First-principles data

Q: What does harmonic transition-state theory on RPBE//rev-vdW-DF2 give for the reaction Al(CH3)BrCl* → Al(CH3)Br* + Cl* on Al-terminated γ-TiAl(110)?
A: The log10 of the forward rate constant in s⁻¹ at 200 °C is 10.5, the log10 of the forward rate constant in s⁻¹ at 300 °C is 10.9, the log10 of the forward rate constant in s⁻¹ at 400 °C is 11.2, the log10 of the reverse rate constant in s⁻¹ at 300 °C, per site at unit coverages is 11.7 and the log10 of the reactive sticking probability at 300 °C is 0.0.

Task: estimate the ωB97M-V/SMD//B3LYP-D4 with 12 explicit outer waters result for GaF₄(H₂O)₂⁻ (aq) (octahedrally coordinated, singlet spin state).
Answer: intrinsic atomic orbital charge summed over the explicit outer waters -0.06 e

Q: What does HSE06+rVV10 on r2SCAN+rVV10 geometries give for one Nb atom on free-standing graphene with a trivacancy (remark: the same calculation in r2SCAN+rVV10 missed its lab check)?
A: The Eb at the lowest-energy site, relative to the free atom (positive = bound) is 9.29 eV, the ΔETS for atom permeation, referenced to the gas-phase atom is -9.29 eV, the energy relative to an adatom on the pristine sheet at its deepest site is -8.09 eV and the saddle-point energy for permeation through the sheet, relative to an adatom on the pristine sheet is -8.09 eV.

Task: estimate the r2SCAN result for substitutional N at the O site in a-InGaZnO with In:Ga:Zn = 2:1:1 (fourfold oxygen site, bonds of 1.86 and 1.88 Å to Ga, 2.10 Å to Zn and 2.14 Å to In before defect formation) (remark: a learned potential made the glass; not checked against measurements, and a related check on crystals missed; a single hole may be bound too weakly; one site in one model).
Answer: U_eff -0.34 eV

Task: estimate the PBEsol (partly with r2SCAN force constants) + T-matrix and Boltzmann transport result for Te on As's site in zinc-blende InAs (space group F-43m) (charge +1, no free-carrier scattering, 1e20 defects/cm³) (remark: the same calculation in r2SCAN missed its lab check on dopants that give free carriers; the host's gap nearly or wholly closes in this functional).
Answer: lattice thermal conductivity κL at room temperature in the mass-only approximation for defect scattering 18.5 W/(m K)

Task: estimate the ωB97M-V/SMD//B3LYP-D4 result for Si–O scission (cluster: Si(OSiH₃)₂(CH₃)-OSiH₃, model for: low-k OSG, etchant: H₃PO₄, solvent: water) (3 additional explicit water molecules, 1 M etchant, associative mechanism) (remark: this method missed its lab check).
Answer: Gibbs energy change ΔG for forming the prereaction complex from the separated reactants at 25 °C 28.7 kJ/mol, Gibbs free energy of the intermediate (adduct) relative to the separated reactants at 25 °C 87.7 kJ/mol, G(TS2) − G(separated reactants) for Si–O bond breaking with H transfer at 25 °C 88.0 kJ/mol and ΔG of the product complex vs. separated reactants (25 °C) 23.4 kJ/mol

Task: estimate the HSE06 on r2SCAN geometries result for an O atom (bonded to 1 In and 2 Ga; 1.69 Å from the defect) at interstitial H (charge +1; as a hydroxyl; nearest metals Ga at 2.3 Å, Ga at 2.5 Å, Ga at 2.5 Å, In at 2.6 Å and Zn at 3.0 Å) in amorphous In-Ga-Zn oxide (In:Ga:Zn = 2:2:1) (remark: such values missed their lab check; a learned potential made the glass).
Answer: C_Q(¹⁷O) 4.25 MHz

Task: estimate the rev-vdW-DF2 result for the reaction CH3CHCH* → CH2CHCH* + H* on Co/Si-terminated CoSi2(110).
Answer: TS C···H distance (bond cleavage) 1.60 angstrom, ν_imag of the transition state (magnitude, slab frozen) 808 cm^-1, q_Bader(ads) at the TS -1.35 e and ΔZPE‡ (forward) -0.15 eV

Task: estimate the CCSD(T)//ωB97X-D3(BJ) result for the dissociation of an isolated C₂F₃Br molecule into CF₂CBr and F⁻ upon capture of a free electron (parent molecule: bromotrifluoroethylene) (remark: not checked against measurements).
Answer: thermochemical threshold at 0 K 1.63 eV

Q: What does RPBE + dilute-defect thermodynamics give for Hf vacancy in Al3Hf (space group I4/mmm) (D022 structure) (remark: not checked against measurements)?
A: The effective E_f of the defect in stoichiometric material at low T is 1.75 eV.

Task: estimate the TASK on r2SCAN geometries result for In₂O₃ (Ia-3) doped on In sites at an atomic ratio Sn/(Sn + In) = 6.25% (1.9×10²¹ cm⁻³) (neutral dopant in a periodic supercell, site coordinated by 6 O, undoped r2SCAN lattice parameters, site symmetry -3, without SOC) (remark: not checked against measurements; another form is close in energy, and other methods may prefer it).
Answer: band velocity at EF normalised to the undoped value after correction for band folding by the dopant array 1, spectral weight of the unfolded band at the Fermi surface 97 %, Sn-projected weight of the band at EF 5.3 % and percentage contribution of the replaced atom to the undoped band at the Fermi level 3.4 %

Q: What does r2SCAN give for an In atom (bonded to 5 O; 3.88 Å from the defect) at an O vacancy holding one H (charge +1; as H on metal; the missing O was bonded to 3 Ga; nearest metals Ga at 1.8 Å, Ga at 2.0 Å, Ga at 2.2 Å, Ga at 3.1 Å and Zn at 3.1 Å) in amorphous In-Ga-Zn-O (In:Ga:Zn = 1:4:1) (remark: such values missed their lab check, which had only other elements; a learned potential made the glass)?
A: The ¹¹⁵In NQCC (C_Q) is -98 MHz and the ηQ is 0.32.

Q: What does harmonic transition-state theory on RPBE//rev-vdW-DF2 give for the reaction NH3* → NH2* + H* on Ru(0001) precovered with 2.0 tmm per nm² (1.02 nm² cell, tmm: trimethylenemethane)?
A: The log10 of the forward rate constant in s⁻¹ at 200 °C is 0.7, the log10 of the forward rate constant in s⁻¹ at 300 °C is 2.8, the log10 of the forward rate constant in s⁻¹ at 400 °C is 4.2 and the log10 of the reverse rate constant in s⁻¹ at 300 °C, per site at unit coverages is 0.9.

Q: What does transition-state theory on ωB97M-V//r2SCAN+rVV10 give for MoO2Cl2 adsorbed on a full inhibitor layer of butyltrihydroxysilane (bound by Si(nBu)(OH)3 + OH* → SiC4H11O3* + H2O; 3.6 per nm²) on amorphous Al₂O₃ with 7.2 OH/nm² (1.11 nm² of surface per supercell) (remark: not checked against measurements; one patch of a glass that a learned potential made; the slab has a lower form; with estimated vibrations)?
A: The Arrhenius Ea for molecular desorption at 400 °C is 0.93 eV, the decadic logarithm of the molecular desorption rate constant in s⁻¹ at 250 °C is 8.3, the decadic logarithm of the molecular desorption rate constant in s⁻¹ at 400 °C is 10.3 and the decadic logarithm of the molecular desorption rate constant in s⁻¹ at 550 °C is 11.6.

Q: What does harmonic transition-state theory on optB88-vdW//rev-vdW-DF2 give for the reaction CH2OH* → CH2* + OH* on Rh(211) (remark: the same calculation in rev-vdW-DF2 missed its lab check on barriers)?
A: The log10 of the forward rate constant in s⁻¹ at 200 °C is 6.3, the log10 of the forward rate constant in s⁻¹ at 300 °C is 7.6, the log10 of the forward rate constant in s⁻¹ at 400 °C is 8.6 and the log10 of the reverse rate constant in s⁻¹ at 300 °C, per site at unit coverages is 0.9.

Task: estimate the PBE0-D3(BJ)//ωB97X-D3(BJ) result for the gas-phase dissociative electron attachment e⁻ + TiCl2(NMe2) → TiCl(NMe2) + Cl⁻ (remark: not checked against measurements).
Answer: thermochemical threshold at 0 K 1.33 eV

Task: estimate the RPBE + defect scattering theory result for Cl substituting for Al in an off-center position in CuAl (space group C2/m) (Al(2d) site, cell angle β = 125°) (remark: not checked against measurements).
Answer: direction-averaged residual resistivity per atomic percent in the dilute limit 18.6 μΩ cm per at.%

Task: estimate the transition-state theory on HSE06-D3(BJ)//r2SCAN+rVV10 result for the reaction [C2H5O]* + MoCl5 → Cl* + [C2H5O]MoCl4 at a full inhibitor layer of ethanol (bound by EtOH + OH* → C2H5O* + H2O; 4.7 per nm²), less one molecule per cell, on amorphous Ta2O5 with 4.7 OH per nm² (1.27 nm² cell, gas at 10 Pa) (remark: not checked against measurements; from a constrained structure, not a true saddle; in the adsorbed product the ligand only bridges to the surface; one patch of a glass that a learned potential made; the slab has a lower form; the top may be a constrained point on the way into the layer; with estimated vibrations).
Answer: decadic logarithm of the reverse reaction rate constant, k in s⁻¹, at 400 °C 6.0

Q: What does optB88-vdW//rev-vdW-DF2 give for adsorbed N₂ on Sc–Si-terminated ScSi(010) (lattice constants ordered c < a < b) (remark: the same calculation in rev-vdW-DF2 missed its lab check on binding energies)?
A: The harmonic Gibbs free energy of adsorption at 10 Pa and 200 °C is 0.32 eV, the harmonic Gibbs free energy of adsorption at 10 Pa and 300 °C is 0.55 eV and the harmonic Gibbs free energy of adsorption at 10 Pa and 400 °C is 0.78 eV.

Task: estimate the optB88-vdW//rev-vdW-DF2 result for AlHCl adsorbed on Ir(111) (remark: the same calculation in rev-vdW-DF2 missed its lab check; a bond is so stretched that an adsorbate may be little more than its pieces).
Answer: formation energy referenced to solid aluminum and HCl gas -3.85 eV

Q: What does r2SCAN + T-matrix and Boltzmann transport give for nickel replacing zinc (Ni_Zn) in B4 zinc monoxide (q = +1, 3 unpaired e⁻, directional avg., excl. free-carrier scattering) (remark: this method missed its lab check on dopants that give free carriers; the defect's scattering is probably a little low; leaves out scattering by the defect's spin or reorientation)?
A: The 300 K lattice thermal conductivity at a defect density of 1E17 cm-3 is 48.1 W/(m K), the lattice thermal conductivity κL (300 K, 1e18 defects/cm³) is 48.1 W/(m K), the lattice thermal conductivity (LTC) with 1 × 10^19 defects/cm^3 at room temperature is 47.7 W/(m K), the 300 K lattice thermal conductivity at a defect density of 1E20 cm-3 is 44.3 W/(m K) and the phononic thermal conductivity at room temperature with 1 × 10²¹ defects per cubic centimetre is 29.4 W/(m K).

Task: estimate the r2SCAN+rVV10 result for a Pca2_1 ZrO₂ (111) slab in vacuum (5 cation layers) (polar axis along c, 2 O per surface replaced by 2 F each, per 46 Å² cell) (remark: not checked against measurements; it may have no barrier to the lower form; only metastable).
Answer: mean bond length of F bound to 1 cation (at the polarization's negative face) 1.89 Å, mean Bader charge of F bound to 1 cation (at the polarization's negative face) -0.67 e, average bond length d_avg of F coordinated to 2 metal atoms at the surface with negative polarization charge 2.13 angstrom, mean Bader charge on F atoms coordinated to 2 cations on the negatively poled surface -0.76 e, average bond length d_avg of O coordinated to 3 metal atoms at the surface with negative polarization charge 2.12 angstrom and mean Bader charge on O atoms coordinated to 3 cations on the negatively poled surface -1.31 e

Q: What does PBE0-D3(BJ) give for the gas-phase reaction B(nPr)Cl2 → BHCl2 + propene (remark: the same calculation in ωB97M-V missed its lab check)?
A: The one-step activation enthalpy at 298 K is 151.5 kJ/mol and the single-step entropy of activation, ΔS‡, at 298 K and 1 bar is -11 J/(mol K).

Task: estimate the PBEsol + harmonic transition-state theory on rescaled r2SCAN geometries and vibrations result for N migration by the interstitial mechanism in AuAl2 (space group Fm-3m) (remark: not checked against measurements).
Answer: log₁₀[D(100 °C)/(m² s⁻¹)] -11.5, log₁₀[D(400 °C)/(m² s⁻¹)] -9.5, log₁₀[D(800 °C)/(m² s⁻¹)] -8.6, effective activation energy of diffusivity, −kB d(ln D)/d(1/T), at 400 °C 0.33 eV and base-10 logarithm of the Arrhenius prefactor for diffusion in m²/s at 400 °C -7.0

Task: estimate the HSE06 result for the indium-aluminum pair (In_Si–Al_Si) in c-elemental silicon (charge -1, spin 1/2, about C3v symmetry, nucleus: In with 3 Si at 2.52 Å and 1 Al at 2.71 Å, part of the defect, 2.71 Å from the atom with the most spin) (remark: the isotropic part lacks core polarization).
Answer: smallest-magnitude principal value of the ¹¹⁵In hyperfine tensor -84.5 MHz, ¹¹⁵In A-tensor principal component (middle in magnitude) -84.5 MHz and largest-magnitude principal component of the indium-115 hyperfine interaction 347 MHz

Q: What does rev-vdW-DF2 give for Zr(CH3NCH2) adsorbed on Si-terminated ZrSi2(021) (axes c < a < b)?
A: The net QTAIM charge on the adsorbate is 0.31 e, the work function change upon adsorption at one adsorbate per 0.92 nm² is -0.78 eV and the wavenumber of the stiffest harmonic adsorbate mode is 2940 cm^-1.

Task: estimate the HISS result for interstitial H near the a-HfO₂/a-In₃GaZn₂O₈ interface (amorphous In₃GaZn₂O₈ layer, 3.0 Å away from interface 1, bonded to 1 oxygen when the charge is +1, and to 1 hafnium and 1 zinc when it is -1) (remark: one site in one model; one charge is only metastable; the glass itself may hold the carrier; its depth differs with its charge; the same calculation in HSE06 missed its lab check).
Answer: (+1/-1) charge transition level above the VBM of amorphous In₃GaZn₂O₈ 3.77 eV

Task: estimate the ωB97M-V/C-PCM//B3LYP-D4 result for the aqueous cleavage of the Si-N bond of Si(OSi(OH)3)(OH)2-NHSiH3 (a cluster model of nitride with silica on it) by HF (3 additional explicit water molecules, 1 M etchant, associative mechanism) (remark: this method missed its lab check; the change with temperature is unreliable; ωB97M-V's Si-N barriers are far below those from measured etch rates).
Answer: decadic logarithm of the Eyring–Polanyi rate per bond in s⁻¹ at 80 °C with etchant at 1 mol dm⁻³ 5.7

Q: What does LAK on r2SCAN geometries give for an O atom (bonded to 4 Zn; 3.85 Å from the defect) at interstitial H (charge +1; as a hydroxyl; nearest metals Ga at 2.4 Å, Zn at 2.5 Å, In at 2.9 Å, Zn at 2.9 Å and Zn at 3.0 Å) in amorphous InGaZnO4 of low density (5.24 g/cm³) (remark: such values missed their lab check; a learned potential made the glass; includes a lasting rearrangement of the glass)?
A: The C_Q(¹⁷O) is 1.26 MHz.

Task: estimate the HSE06 result for a substitutional sulfur atom (S_C) in carbon (space group Fd3̄m) (neutral charge state) (remark: from a small supercell, whose images affect the defect strongly).
Answer: sulfur–carbon distance for the 3 closest carbon neighbors 1.67 angstrom and S–C distance (4th nearest C atom) 1.93 angstrom

Task: estimate the r2SCAN result for interstitial fluorine (Fᵢ) in tetragonal lead titanium oxide (remark: the guest may have taken a host atom's site).
Answer: Bader charge on F for defect charge state q = +1 -0.77 e

Task: estimate the binary-encounter-Bethe (BEB) theory on Hartree-Fock orbitals with an ωB97M-V threshold result for gaseous Ir(SiH3)(CO)4 (name: tetracarbonyl(silyl)iridium) (remark: not checked against measurements; Hartree-Fock's electronic state may differ from DFT's).
Answer: kiz (Maxwellian, Te = 2 eV) 4.8e-16 m³/s, kiz (Maxwellian, Te = 3 eV) 3.5e-15 m³/s, kiz (Maxwellian, Te = 5 eV) 2.2e-14 m³/s and kiz (Maxwellian, Te = 10 eV) 1.2e-13 m³/s